Mo(110), with half a layer of O in threefold hollows (2×1), surface Mo atom (bonded to H, O and 10 Mo, and to C of the adsorbate; 1.1 Å below the adsorbate-free surface's top heavy atom) beside reacted imidazole (split into C3H3N2 (on Mo) and H (on Mo)), coverage 0.89 per nm² by r2SCAN+rVV10 (remark: other products may be lower) → d_Mo-H 1.84 Å, d_Mo-O 2.15 Å, smallest bond length d(Mo–Mo) 2.64 Å, d_max(Mo–Mo) 3.24 Å, surface–adsorbate Mo–C bond length 2.13 Å